Simulation summary

Compound	Space group	System	Method	Remark	Result
surface reaction Mo(NH3)Br(ads) → Mo(NH2)Br(ads) + H(ads) on the Mo/N-terminated (001) plane of β-Mo2N	-	-	harmonic transition-state theory on optB88-vdW//rev-vdW-DF2	the same calculation in rev-vdW-DF2 missed its lab check on barriers; the program warned about an electronic state	log10 of the backward rate constant in s⁻¹ (300 °C, per site at unit coverages) -1.9
W-site Ge in amorphous WN	-	mean over sites	RPBE on r²SCAN geometries	not checked against measurements; a learned potential made the glass; some hops don't start from their lowest state; only 1 site gave a value; sites were chosen for an easy hop of the host's atom	activation energy of the vacancy hop relative to W's own (barrier difference less binding) -1.30 eV
bare W(110)	-	reaction Hf(NMe2)4 → C8H23HfN4* + H* (by C-H scission; Hf(NMe2)4 = tetrakis(dimethylamido)hafnium) at a full inhibitor layer of methoxytrimethylsilane (bound by SiMe3(OMe) → SiC4H11O* + ½ H2; 2.7 per nm²), less one molecule per cell,, 1.48 nm² cell	r²SCAN+rVV10	-	Bader charge of the reacting W atom at the transition state 0.15 e; Bader charge of the reacting C atom at the transition state 0.04 e; Bader charge of the reacting H atom at the transition state -0.12 e
copper	Fm-3m, No. 225	brittle cleavage along a (111) sheet of Ga solutes occupying Cu lattice sites, 4.52 Ga per nm² or 1 per 4 primitive cells of the plane, neutral cell, cut between atomic planes 2.06 Å apart	r2SCAN	this method missed its lab check	change in the relaxed work of separation per Ga atom (its segregation energy from the crystal to the new surface, negative if it embrittles) -0.56 eV; relative change in the relaxed work of separation (from the pure crystal's) -12.8 %
Pt on Pd's site in amorphous Pd78Cu6Si16	-	mean over sites	PBEsol on r²SCAN geometries	not checked against measurements; a learned potential made the glass; sites were chosen for an easy hop of the host's atom	binding energy to a neighbouring Pd vacancy (positive if they attract) 0.01 eV
β-gallia	C2/m, No. 12	N on the O site, on the O site with 3 Ga neighbours at a mean 1.91 Å, net spin 1 μB at charge +2 and 0 μB at charge +1, in a metastable form at charge +1	HISS	such values missed their lab check	emission width at 0 K (electron capture at charge +2) 0.52 eV
a-InZnO (In:Zn = 2:1)	-	O atom (bonded to 4 In; 3.04 Å from the defect) (the lower in coupling of 2 such) at an O vacancy holding two H (charge +2; as one H on metal and a hydroxyl; the missing O was bonded to 4 In; nearest metals In at 2.1 Å, In at 2.2 Å, In at 2.7 Å, In at 3.1 Å and In at 3.5 Å)	HSE06 on r²SCAN geometries	such values missed their lab check; a learned potential made the glass	quadrupole coupling C_Q of ¹⁷O -2.49 MHz
diamond cubic Si	Fd-3m	interstitial C next to interstitial O, net spin 1 μB at charge +1 and 0 μB at charge 0	HISS	-	mass-weighted displacement ΔQ between the charge states (+1/0) 0.81 amu^½ Å; largest displacement of an atom between the charge states (+1/0) 0.06 Å